- RuTaN [P4/nmm]: PET-MAD-S 1.6 (machine-learned potential) (remark: without LO-TO splitting) highest zone-center phonon frequency 670 cm⁻¹